| Formula | Symmetry | Method | Result |
|---|---|---|---|
| AgGa$_{2}$AsSe$_{2}$ | I-4m2 | r2SCAN+rVV10 | electron effective mass for density of states calculations 0.073 m0; effective conduction band density of states (300 K) 4.9e+17 cm^-3; energy separation to the next conduction band 1.65 eV; hole mass 0.64 m0; hole DOS mass m$_{dh}$ 1.5 m0; N$_{v}$ at 300 K 4.5e+19 cm^-3 |
| CsAgCu$_{2}$Cl$_{4}$ (cesium silver copper chloride) | I222 | r2SCAN+rVV10 | mean Bader basin volume V$_{Bader}$ of Cs 35.5 Å^3; mean Bader basin volume V$_{Bader}$ of Ag 22.7 Å^3; mean Bader basin volume V$_{Bader}$ of Cu 17.9 Å^3; mean Bader basin volume V$_{Bader}$ of Cl 29.5 Å^3 |
| intermetallic SrRhAuGa$_{2}$ | P4/nmm | r2SCAN meta-GGA | Rh 4d orbital occupancy per atom 8.5; DOS-weighted average of E − E$_{F}$ over occupied Rh 4d states -2.25 eV; Au 5d orbital occupancy per atom 9.6; DOS-weighted average of E − E$_{F}$ over occupied Au 5d states -5.13 eV; Ga 4s orbital occupancy per atom 1.3; DOS-weighted average of E − E$_{F}$ over occupied Ga 4s states -6.37 eV |
| C7H12N2O3 | P-1 | r2SCAN+rVV10 | C$_{24}$ -1.0 GPa; C$_{25}$ -0.2 GPa; C$_{26}$ -0.3 GPa; C$_{34}$ 3.5 GPa; C$_{35}$ 1.2 GPa; C$_{36}$ -1.3 GPa |
| FrK$_{2}$CrO$_{4}$ (francium potassium chromium oxide) | I-42m | r2SCAN+U | V/N 20.2 Å^3/atom |
| YAgSe$_{2}$ (yttrium silver selenide) | P2$_{1}$2$_{1}$2$_{1}$ | r2SCAN meta-GGA | energy separation between the two highest valence bands 0.26 eV |
| intermetallic VPd$_{4}$Au | Pmmm | r2SCAN meta-GGA | density of states at the Fermi level 0.59 per eV per atom |
| Cs2LiRhBr6 | P-3m1 | r2SCAN+rVV10 | mean Bader basin volume V$_{Bader}$ of Cs 37.2 Å^3; mean Bader basin volume V$_{Bader}$ of Li 3.6 Å^3; mean Bader basin volume V$_{Bader}$ of Rh 14.6 Å^3; mean Bader basin volume V$_{Bader}$ of Br 34.8 Å^3 |